Calculations on a (123) slab of lanthanum palladium germanide La3Pd7Ge4 (Immm) with r2SCAN meta-GGA (remark: on (123), S next to La, H to La and Pd) yield a DFT-r2SCAN reaction barrier for H2S dissociation from the adsorbed molecular precursor of 0.04 eV and a H2S dissociation TS energy (r2SCAN) of -0.691 eV.